Simulation summary

r²SCAN+rVV10//rev-vdW-DF2 run on reaction TaCp(CO)4* + H* → Ta(CO)4* + CpH* on N-terminated ε-TaN(10-11) (remark: this method puts whole depositions too far uphill) finished: reaction energy (each species adsorbed separately) = -1.45 eV
HSE06 on r²SCAN geometries run on amorphous Ga-Zn oxide (Ga:Zn = 1:2), O atom (bonded to 4 Zn; 3.21 Å from the defect) at an O vacancy holding two H (charge +2; as one H on metal and a hydroxyl; the missing O was bonded to 1 Ga and 3 Zn; nearest metals Zn at 1.7 Å, Zn at 2.0 Å, Zn at 2.9 Å, Ga at 3.0 Å and Zn at 3.1 Å) (remark: such values missed their lab check; a learned potential made the glass; includes a lasting rearrangement of the glass) finished: quadrupole coupling C_Q of ¹⁷O = 2.93 MHz
TASK run on Al vacancy close to the Al0.25Ga0.75N(0001)/Al2O3 interface, depth 0.8 Å in Al0.25Ga0.75N, interface 1 = Ga-polar (0001) Al0.25Ga0.75N meeting Al2O3, 3 N + 1 O nearest neighbours (remark: one site in one model; a metastable level in HSE06; a broken-symmetry spin state; the same calculation in HSE06 missed its lab check) finished: transition level above valence band of Al0.25Ga0.75N (0/-1) = 0.57 eV
r2SCAN run on InGaZnO4 (P2/m), N on O's site next to a vacancy of Zn, with its cations ordered, on the O site with 3 In + 1 Zn neighbours at a mean 2.12 Å, and after taking an electron on the O site with 2 Ga + 2 Zn neighbours at a mean 1.99 Å, net spin 0 μB at charge +3 and 1 μB at charge +2 (remark: it has rearranged away from the named sites; the same atoms are lower as another defect; from an extrapolated curve; such barriers missed their lab check, and real ones can be far lower) finished: classical capture barrier from the configuration-coordinate curves (electron capture at charge +3) = 0.01 eV, Marcus capture barrier (electron capture at charge +3) = 0.00 eV, Marcus capture barrier (hole capture at charge +2) = 0.07 eV
DLPNO-CCSD(T)/CBS//B3LYP-D4 plus ωB97M-V/SMD solvation run on aqueous hydrolysis of the Si-O bond of the silicon cluster model SiH(SiH3)2-OH, associative mechanism in pure water, 3 extra explicit H2O, alternative to the lowest-energy path found (remark: this method missed its lab check) finished: Gibbs energy barrier at 25 °C (largest rise from the reactants or any minimum reached first) = 107.8 kJ/mol
rev-vdW-DF2 run on subsurface S_i in Pd(100), 1.6 S atoms/nm², lowest-energy site within 2.15 Å below the surface (remark: a host atom moved far off its site) finished: height of S above the clean surface's top atoms = -0.86 Å, distance from S to the nearest Pd = 2.13 Å, Bader charge of S = -0.03 e
HSE06 run on h-BN (P63/mmc), Al on B's site next to Be on B's site, at the measured lattice, charge +1, spin 1, about C1 symmetry, nucleus: Al with 4 N at 1.77 to 2.01 Å, part of the defect, 1.79 Å from the atom with the most spin finished: quadrupole coupling eQVzz/h of ²⁷Al = 8.84 MHz, field-gradient asymmetry η = 0.87, net spin on the atom (in its Voronoi cell) = 0.004 electrons, net s spin on the atom (in its PAW sphere) = -0.005 electrons, net p spin on the atom (in its PAW sphere) = -0.002 electrons, net d spin on the atom (in its PAW sphere) = 0.012 electrons
RPBE ΔSCF on r²SCAN+rVV10 geometries run on adsorbate-free Ru(0001), Co atom (bonded to 10 C) of intact adsorbed CoCp2, surface concentration Γ = 0.99 nm⁻² (remark: not checked against measurements; may be in another magnetic state; less sure for a transition metal in a compound) finished: core-level Co 2p3/2 binding-energy shift (relative to Co bonded to 7 C in gaseous CoCp(CO)2, after adding the adsorbate-free surface's work function) = -3.21 eV
BEEF-vdW on rev-vdW-DF2 geometries run on bare Ta(110) substrate, ordered monolayer of the alcohol C12H26O (R-OH → RO* + ½ H2, R = dodecyl), 5.21 molecules per square nanometre, with 2 in the computational cell (remark: not checked against measurements) finished: reaction energy per molecule (from the uncoated surface and the gas, negative if favourable) = -2.54 eV, work function of the uncoated surface = 5.01 eV
HSE06 on r²SCAN geometries run on amorphous InGaZnO_x (In/Ga/Zn molar ratio 3/1/1), In atom (bonded to 6 O; 3.51 Å from the defect) at an O vacancy (charge +2; the missing O was bonded to 2 In and 1 Ga; nearest metals Ga at 2.1 Å, In at 2.2 Å, In at 2.3 Å, In at 3.1 Å and Zn at 3.4 Å) (remark: such values missed their lab check, which had only other elements; a learned potential made the glass) finished: quadrupole coupling C_Q of ¹¹⁵In = -309 MHz
r²SCAN-D4/SMD//B3LYP-D4 run on cleavage of the Si-N bond in Si(OH)3-NHSi(NH2)3 (a Si3N4 model cluster) by aqueous F⁻, 3 additional explicit H₂O, etchant at 1 mol L⁻¹, associative reaction path (remark: this method missed its lab check) finished: Gibbs energy of the reactant complex relative to the separated reactants (25 °C) = 7.0 kJ/mol, Gibbs energy of the first transition state relative to the separated reactants (Si-F forms, 25 °C) = 42.1 kJ/mol, Gibbs energy of the first intermediate relative to the separated reactants (adduct, 25 °C) = 33.2 kJ/mol, Gibbs energy of the second transition state relative to the separated reactants (2 H transfers, 25 °C) = 59.9 kJ/mol, Gibbs energy of the second intermediate relative to the separated reactants (adduct, 25 °C) = 39.3 kJ/mol, Gibbs energy of the third transition state relative to the separated reactants (Si-N breaks, 25 °C) = 48.1 kJ/mol
ωB97M-V/SMD//B3LYP-D4 run on aqueous cleavage of the Si-O bond of Si(OH)-O at a corner of the cube Si8O12, whose other corners bear H (a cluster model of SiO2) by acid hydrolysis with H3O⁺, 3 additional explicit H₂O, etchant at 1 mol L⁻¹, associative reaction path (remark: this method missed its lab check; probably too high, as the hydronium must stay beside the bond) finished: Gibbs energy of the reactant complex relative to the separated reactants (25 °C) = 39.2 kJ/mol, Gibbs energy of the first transition state relative to the separated reactants (Si-O forms and H transfer, 25 °C) = 81.8 kJ/mol, Gibbs energy of the first intermediate relative to the separated reactants (adduct, 25 °C) = 81.8 kJ/mol, Gibbs energy of the second intermediate relative to the separated reactants (adduct, 25 °C) = 96.5 kJ/mol, Gibbs energy of the third transition state relative to the separated reactants (Si-O breaks, 25 °C) = 98.2 kJ/mol, Gibbs energy of the product complex relative to the separated reactants (25 °C) = 48.3 kJ/mol